Calculated properties

According to r2SCAN+rVV10, initially adsorbate-free anatase TiO$_{2}$(001) with 7.0 × 10¹⁴ O atoms/cm² replaced, 2 F for each O (1.28 nm² slab cell) (remark: from a provisional projection; the starting surface has a lower form) has a mean F-Ti ICOHP for added F bonded to 1 Ti of -6.67 eV and an average covalent bond order ICOBI between F and Ti for newly added F bonded to 1 Ti of 1.00.

At the DD-PBE0 on HSE06 geometries level, Sc on Si's site next to interstitial C in 4H-SiC (P63mc) (4H polytype, charge 0, spin 1/2, on the quasi-cubic site of Si, about Cs symmetry, nucleus: Si with 4 C at 1.75 to 1.86 Å, 2.82 Å from the atom with the most spin) (remark: the isotropic part lacks core polarization) shows a ²⁹Si isotropic hyperfine coupling constant of -80.4 MHz and a ²⁹Si anisotropic HFCC A$_{aniso}$ (A∥ = A$_{iso}$ + 2A_aniso) of -12.4 MHz.

At the r2SCAN-D4//ωB97X-D3(BJ) level, the gas-phase ligand exchange ReF6 + SiH3N(CH3)2 → Re(N(CH3)2)F5 + SiH3F (remark: not checked against measurements; strong spin-orbit coupling is left out) shows a ΔH$_{rxn}$ at 298 K of -155.9 kJ mol⁻¹.

According to PBEsol, the band of the Si-H stretch of SiH bonded to three Si (one mode per cell) at the reacting site before the step Cl* + H* → HCl(g) (at neighbouring atoms of two dimers in one row (Si-Cl and Si-H)) on otherwise clean Si0.75Ge0.25(001)-2×1 (2.4 nm² per periodic cell) (remark: not checked against measurements) has an IR band intensity per simulation cell (electric field along the surface normal) of 8.4 km/mol.

According to r2SCAN+rVV10, polar Pca2₁ ZrO$_{2}$ containing Zn on 3.12% of cation sites together with compensating O-site vacancies on 1.56% of O sites (uniform switching with polar-spacer interchange, (111) film, ε$_{biax}$ = +2%, one quasirandom Zr$_{31}$ZnO$_{63}$ cell) (remark: not checked against measurements) has a ferroelectric switching barrier of 25.8 meV per formula unit, a reaction energy of polarization switching, E$_{final}$ − E$_{initial}$, without dopant rearrangement of 11.8 meV per formula unit, a P$_{s}$ along c (ΔP/2) of 43.4 μC/cm2 and an out-of-plane P$_{s}$ of 24.7 μC/cm2.

At the r2SCAN+rVV10 level, a C atom (in C2H5Zn; bonded to 3 H and C) of the adsorbed product of the step ZnEt2 → ZnEt* + Et* on half-monolayer (2×1) phase of O in triply coordinated sites on W(110) (adsorption density 0.88 nm⁻²) (remark: the product may have lower forms) shows a C-H bond length (min) of 1.09 Å, a d$_{max}$(C–H) of 1.10 Å, an interatomic distance between bonded C atoms of 1.53 Å and a z − z(top heavy atom of the adsorbate-free surface) of 3.3 Å.

At the r2SCAN+rVV10 level, the reaction CH2CH(CH3)2* → H* + CH2C(CH3)2(g) (β-hydride elimination; the group's β H atom goes to a surface Ge atom that is two bonds from its site) at the two atoms of one dimer (Ge-CH2CH(CH3)2 and Ge-H) on Ge-capped Si(001)-(2×1) surface, otherwise clean (A$_{cell}$ = 2.36 nm²) (remark: a state with two lone dangling bonds may have a lower, spin-polarized form) shows a change in outward dipole moment per cell from the pre-reaction to the post-reaction surface (any gaseous product removed) of -0.17 e Å.

According to r2SCAN, a Zn atom (bonded to 4 O; 2.09 Å from the defect) at an O vacancy (charge 0; the missing O was bonded to 1 In, 1 Ga and 1 Zn; nearest metals Zn at 2.1 Å, In at 2.3 Å, Ga at 2.5 Å, Ga at 2.6 Å and Zn at 3.2 Å) in amorphous mixed oxide of indium, gallium and zinc in the atomic proportions 3:2:1 (remark: such values missed their lab check; a learned potential made the glass) has a C_Q (e²qQ/h) of ⁶⁷Zn of 31.4 MHz and an asymmetry parameter of the nuclear quadrupole interaction of 0.39.

According to a mean-field microkinetic model on optB88-vdW//rev-vdW-DF2 (worse than guessing on published processes), thermal ALD of CuAl2 on Al-terminated θ-CuAl2(001) from Cu(hfac)(vtms), then AlH(CH3)2 (doses: 10 Pa for 2 s then 100 Pa for 10 s, with 5 s purges, hfac: hexafluoroacetylacetonate, vtms: vinyltrimethylsilane, SiC5H12) (remark: this model missed its lab check; the model has no sink for the precursor's carbon, so any that stays limits growth; saturation is unsure, as dense layers rebuild the surface; the cycles deposit an excess of the co-reactant's metal, off the film's composition, with solid Al2O3 favoured; the co-reactant alone keeps depositing its own metal; not yet steady) has a net areal density of Al atoms added per cycle at 300 °C of 35000 atoms/nm², a net areal density of Cu atoms added per cycle at 300 °C of 0.26 atoms/nm², a net areal density of Al atoms added per cycle at 400 °C of 380000 atoms/nm² and a net areal density of Cu atoms added per cycle at 400 °C of 0.29 atoms/nm².

According to r2SCAN, an In atom (bonded to 6 O; 3.94 Å from the defect) at an O vacancy (charge +2; the missing O was bonded to 2 In and 1 Zn; nearest metals Zn at 1.5 Å, In at 2.1 Å, Zn at 2.7 Å, In at 2.9 Å and Zn at 3.1 Å) in amorphous In-Zn oxide (In:Zn = 2:1) (remark: such values missed their lab check, which had only other elements; a learned potential made the glass) has a QCC C_Q for In-115 of 336 MHz and an asymmetry parameter of the nuclear quadrupole interaction of 0.47.

According to ωB97M-V//r2SCAN+rVV10, the etch reaction 1/2 La2O3(s) + 3 CH3COOH(g) → La(CH3COO)3(g) + 1.5 H2O(g) of crystalline La$_{2}$O$_{3}$ (P-3m1) (remark: only r2SCAN+rVV10 has a lab check's verdict) has a net reaction energy per atom removed of 0.13 eV.

According to PBEsol at r2SCAN's lattice, a defect pair of a Ca-on-Al substitution and a B-on-Al substitution in Al1 N1 (charge -1, Cs symmetry, local vibrational mode: the highest of 3, mainly a stretch of N-B) has a harmonic wavenumber ν̃ of 1095 cm^-1.